DFT results

crystal; case; functional; remark; result
decomposition step of surface-bound cyclic C(CC)CHCHCCHCH to cyclic C(CC)CCHCCHCH plus adsorbed H on Ru(10-11); -; RPBE//rev-vdW-DF2; -; activation barrier from the adsorbed reactant 0.84 eV
decomposition of surface-bound CHCHCCH to surface-bound CHCHCC and hydrogen adatom on Cu(111); -; RPBE//rev-vdW-DF2; -; activation barrier from the adsorbed reactant 1.36 eV
Cl transfer from adsorbed SiBr2Cl2 to the Si/Ti-terminated C54-TiSi2(131) surface (unit cell with a < b < c) to give SiBr2Cl* and Cl*; -; RPBE//rev-vdW-DF2; "it probably has a faster way to split; the reactant is unbound in this method, so this means little"; activation barrier from the adsorbed reactant 0.05 eV
the reaction MoO(NH3)(OH)* → MoO(H2O)(NH2)* on Mo/N-terminated β-Mo2N(001); -; rev-vdW-DF2; "this method missed its lab check; only an estimate, as no saddle converged"; activation barrier from the adsorbed reactant 1.37 eV
splitting of chemisorbed Al(CH3)ClF into adsorbed Al(CH3)F and a chlorine adatom on Al-terminated Al3Ti(110); -; RPBE//rev-vdW-DF2; -; "activation barrier from the adsorbed reactant 0.22 eV; energy of the transition state relative to the gas-phase reactant -0.84 eV"
reaction Ni(cyclo[C(CHCH3)CHCHCHCH])* → Ni* + cyclo[C(CHCH3)CHCHCHCH]* on Al/Ni-terminated NiAl(110) precovered with 2.1 I per nm²; lateral cell area: 0.94 nm²; optB88-vdW//rev-vdW-DF2; "the same calculation in rev-vdW-DF2 missed its lab check on clean surfaces' barriers; only an estimate, as no saddle converged"; "activation barrier from the adsorbed reactant 1.74 eV; reverse activation barrier from the separately adsorbed products 0.99 eV; energy of the transition state less that on the clean surface, both relative to the gas 0.19 eV"
reaction Pt(MeCp)* → Pt* + (MeCp)* on Si-terminated PtSi(011) (axes b < a < c); -; optB88-vdW//rev-vdW-DF2; "the same calculation in rev-vdW-DF2 missed its lab check; the saddle is mainly another motion than the bond's breaking"; activation barrier from the adsorbed reactant 0.59 eV
loss of one H from SiHOC(CH3)(CHC(CH3)(O))* to form SiOC(CH3)(CHC(CH3)(O))* and H* on nickel (111); -; RPBE//rev-vdW-DF2; -; activation barrier from the adsorbed reactant 0.44 eV
splitting of chemisorbed SiHCH2CHCH2 into adsorbed SiCH2CHCH2 and a hydrogen adatom on Si-terminated CoSi2(111); -; optB88-vdW//rev-vdW-DF2; the same calculation in rev-vdW-DF2 missed its lab check; activation barrier from the adsorbed reactant 0.92 eV
SiCl2CH3* → CH3* + SiCl2* on TiSi(210) (Si-term., b < c < a); -; r2SCAN+rVV10//rev-vdW-DF2; the same calculation in rev-vdW-DF2 missed its lab check; activation barrier from the adsorbed reactant 1.46 eV
decomposition of surface-bound AlF2 to surface-bound AlF and fluorine adatom on W(110); -; rev-vdW-DF2; this method missed its lab check; activation barrier from the adsorbed reactant 0.50 eV
the reaction CHCHCHCHCHCHCHC* → CHCHCHCH* + CHCHCHC* on Al-terminated θ-CuAl2(001); -; r2SCAN+rVV10//rev-vdW-DF2; the same calculation in rev-vdW-DF2 missed its lab check; activation barrier from the adsorbed reactant 1.53 eV